Calculated properties

With r2SCAN, we obtain for Zn3Ga3Al in P63/m a number of 3p electrons per aluminum atom in filled states of 2.1 and an occupied Al 3p band center relative to the Fermi level of -4.84 eV.
Calculations on monoclinic Pt$_{2}$RuCoLa$_{8}$ in #10 with r2SCAN yield a number of 5d electrons per lanthanum atom in filled states of 2.1, an occupied La 5d band center relative to the Fermi level of -1.73 eV, a number of 4f electrons per lanthanum atom in filled states of 0.2, an occupied La 4f band center relative to the Fermi level of -1.92 eV, a number of 3d electrons per cobalt atom in filled states of 7.9 and an occupied Co 3d band center relative to the Fermi level of -1.69 eV.
Calculations on tetragonal AlCrIr$_{2}$ in #123 with r2SCAN yield a number of 5d electrons per iridium atom in filled states of 8.1, an occupied Ir 5d band center relative to the Fermi level of -3.38 eV, a number of 3d electrons per chromium atom in filled states of 4.9, an occupied Cr 3d band center relative to the Fermi level of -2.33 eV, a number of 3p electrons per aluminum atom in filled states of 2.2 and an occupied Al 3p band center relative to the Fermi level of -4.97 eV.
With r2SCAN+rVV10, we obtain for orthorhombic ZnGdTlSe$_{3}$ in #63 a number of 6s electrons per thallium atom in filled states of 1.9, a Tl 6s-band center vs. VBM (occupied states) of -4.29 eV, a number of 6p electrons per thallium atom in filled states of 0.9, a number of 5d electrons per gadolinium atom in filled states of 1.9, a number of 4f electrons per gadolinium atom in filled states of 7.1 and a Gd 4f-band center vs. VBM (occupied states) of -4.64 eV.
With r2SCAN+rVV10, we obtain for orthorhombic AuGe$_{3}$Te$_{4}$ in #44 a number of 5d electrons per gold atom in filled states of 9.7, an occupied Au 5d band center relative to the Fermi level of -4.33 eV, a number of 4s electrons per germanium atom in filled states of 1.8, an occupied Ge 4s band center relative to the Fermi level of -7.76 eV, a number of 4p electrons per germanium atom in filled states of 2.3 and a number of 5s electrons per tellurium atom in filled states of 1.8.
Calculations on Zr2Ru3Bi2 in R3m with r2SCAN yield a number of 4d electrons per zirconium atom in filled states of 3.0, a Zr 4d-band center vs. VBM (occupied states) of -2.71 eV, a number of 4d electrons per ruthenium atom in filled states of 7.5, a Ru 4d-band center vs. VBM (occupied states) of -2.47 eV, a number of 6s electrons per bismuth atom in filled states of 1.6 and a Bi 6s-band center vs. VBM (occupied states) of -12.20 eV.
With r2SCAN+rVV10, we obtain for triclinic C$_{20}$H$_{30}$MnN$_{16}$O$_{4}$S$_{2}$ in #2 a number of 3d electrons per manganese atom in filled states of 5.2, a Mn 3d-band center vs. VBM (occupied states) of -1.81 eV, a number of 2p electrons per carbon atom in filled states of 2.6, a C 2p-band center vs. VBM (occupied states) of -6.39 eV, a number of 2p electrons per oxygen atom in filled states of 4.4 and an O 2p-band center vs. VBM (occupied states) of -5.33 eV.
Calculations on triclinic C$_{16}$H$_{28}$Cl$_{2}$N$_{4}$NiO$_{8}$ in #2 with r2SCAN+rVV10 yield a number of 2p electrons per carbon atom in filled states of 2.8, a C 2p-band center vs. VBM (occupied states) of -5.53 eV, a number of 2p electrons per oxygen atom in filled states of 4.7, an O 2p-band center vs. VBM (occupied states) of -3.90 eV, a number of 3p electrons per chlorine atom in filled states of 1.4 and a Cl 3p-band center vs. VBM (occupied states) of -8.47 eV.
With r2SCAN+rVV10, we obtain for monoclinic PtCOI$_{2}$ in #15 a number of 5p electrons per iodine atom in filled states of 5.2 and an I 5p-band center vs. VBM (occupied states) of -1.91 eV.
Calculations on Tl2LaCeS4 in P2/m with r2SCAN+rVV10 yield a number of 6s electrons per thallium atom in filled states of 1.9, a Tl 6s-band center vs. VBM (occupied states) of -5.26 eV, a number of 6p electrons per thallium atom in filled states of 0.9, a number of 5d electrons per lanthanum atom in filled states of 1.7, a number of 4f electrons per lanthanum atom in filled states of 0.2 and a La 4f-band center vs. VBM (occupied states) of -2.57 eV.
Calculations on orthorhombic V$_{4}$Y$_{3}$EuO$_{16}$ in #21 with r2SCAN yield a number of 5d electrons per europium atom in filled states of 1.1, a Eu 5d-band center vs. VBM (occupied states) of -2.74 eV, a number of 4f electrons per europium atom in filled states of 6.1, a Eu 4f-band center vs. VBM (occupied states) of -0.74 eV, a number of 4d electrons per yttrium atom in filled states of 1.1 and an Y 4d-band center vs. VBM (occupied states) of -2.69 eV.
Calculations on Pd3CuGa4 in R3 with r2SCAN yield a number of 4d electrons per palladium atom in filled states of 9.3, an occupied Pd 4d band center relative to the Fermi level of -3.96 eV, a number of 3d electrons per copper atom in filled states of 9.7, an occupied Cu 3d band center relative to the Fermi level of -3.66 eV, a number of 4s electrons per gallium atom in filled states of 1.1 and an occupied Ga 4s band center relative to the Fermi level of -7.09 eV.
With r2SCAN, we obtain for cubic IrFe$_{2}$Ge in #216 a number of 4p electrons per germanium atom in filled states of 3.1 and an occupied Ge 4p band center relative to the Fermi level of -5.18 eV.
With r2SCAN, we obtain for Al in Pm-3n a number of 3p electrons per aluminum atom in filled states of 2.0 and an occupied Al 3p band center relative to the Fermi level of -4.46 eV.
Calculations on orthorhombic AuRhTi in #44 with r2SCAN yield a number of 3d electrons per titanium atom in filled states of 2.8, an occupied Ti 3d band center relative to the Fermi level of -2.33 eV, a number of 4d electrons per rhodium atom in filled states of 8.4, an occupied Rh 4d band center relative to the Fermi level of -2.55 eV, a number of 5d electrons per gold atom in filled states of 9.6 and an occupied Au 5d band center relative to the Fermi level of -4.90 eV.
Calculations on Tl3Pb2BiSe6 in C2/m with r2SCAN+rVV10 yield a number of 6s electrons per bismuth atom in filled states of 1.9, an occupied Bi 6s band center relative to the Fermi level of -10.46 eV, a number of 6p electrons per bismuth atom in filled states of 2.3, a number of 4p electrons per selenium atom in filled states of 4.5 and an occupied Se 4p band center relative to the Fermi level of -2.36 eV.
Calculations on Pb2Cu(PO4)2 in C2/m with r2SCAN+U yield a number of 6s electrons per lead atom in filled states of 1.9, a Pb 6s-band center vs. VBM (occupied states) of -4.83 eV, a number of 6p electrons per lead atom in filled states of 0.8, a Pb 6p-band center vs. VBM (occupied states) of -3.27 eV, a number of 3d electrons per copper atom in filled states of 9.2 and a Cu 3d-band center vs. VBM (occupied states) of -3.34 eV.
With r2SCAN+rVV10, we obtain for triclinic C$_{10}$H$_{24}$Cl$_{4}$CuN$_{4}$S$_{2}$ in #2 a number of 2p electrons per nitrogen atom in filled states of 4.0, a N 2p-band center vs. VBM (occupied states) of -6.16 eV, a number of 1s electrons per hydrogen atom in filled states of 0.6, a H 1s-band center vs. VBM (occupied states) of -5.73 eV, a number of 3d electrons per copper atom in filled states of 9.4 and a Cu 3d-band center vs. VBM (occupied states) of -1.98 eV.
With r2SCAN, we obtain for tetragonal In$_{2}$Ba$_{3}$F$_{12}$ in #127 a number of 5p electrons per barium atom in filled states of 5.9, a Ba 5p-band center vs. VBM (occupied states) of -8.48 eV, a number of 5s electrons per indium atom in filled states of 0.4, an In 5s-band center vs. VBM (occupied states) of -4.20 eV, a number of 5p electrons per indium atom in filled states of 0.5 and an In 5p-band center vs. VBM (occupied states) of -2.70 eV.
With r2SCAN, we obtain for TiNi4Cu in F-43m a number of 3d electrons per titanium atom in filled states of 2.9, an occupied Ti 3d band center relative to the Fermi level of -2.36 eV, a number of 3d electrons per nickel atom in filled states of 8.9, an occupied Ni 3d band center relative to the Fermi level of -2.21 eV, a number of 3d electrons per copper atom in filled states of 9.7 and an occupied Cu 3d band center relative to the Fermi level of -2.86 eV.
With r2SCAN, we obtain for Nb2Mn3Ga in C2 a number of 4p electrons per gallium atom in filled states of 2.7 and an occupied Ga 4p band center relative to the Fermi level of -3.27 eV.
With r2SCAN+U, we obtain for monoclinic RhNiLa$_{2}$O$_{6}$ in #14 a number of 5d electrons per lanthanum atom in filled states of 1.1, a La 5d-band center vs. VBM (occupied states) of -3.57 eV, a number of 4f electrons per lanthanum atom in filled states of 0.2, a La 4f-band center vs. VBM (occupied states) of -2.54 eV, a number of 3d electrons per nickel atom in filled states of 8.2 and a Ni 3d-band center vs. VBM (occupied states) of -3.36 eV.
With r2SCAN, we obtain for Ti3FeAs2 in P-4m2 a number of 3d electrons per titanium atom in filled states of 3.1, an occupied Ti 3d band center relative to the Fermi level of -2.09 eV, a number of 3d electrons per iron atom in filled states of 6.8, an occupied Fe 3d band center relative to the Fermi level of -2.56 eV, a number of 4s electrons per arsenic atom in filled states of 1.5 and an occupied As 4s band center relative to the Fermi level of -12.41 eV.
With r2SCAN, we obtain for rhombohedral Pb$_{4}$TlSb$_{3}$O$_{13}$ in #160 a number of 6s electrons per thallium atom in filled states of 0.8, a Tl 6s-band center vs. VBM (occupied states) of -5.50 eV, a number of 6p electrons per thallium atom in filled states of 0.7, a Tl 6p-band center vs. VBM (occupied states) of -3.40 eV, a number of 6s electrons per lead atom in filled states of 1.8 and a Pb 6s-band center vs. VBM (occupied states) of -5.44 eV.